Calculated properties

formula & space group & theory & calculated band gap [eV] \\
\hline
monoclinic RaN$_2$ & C2/c, No. 15 & HSE06 & 0.00 \\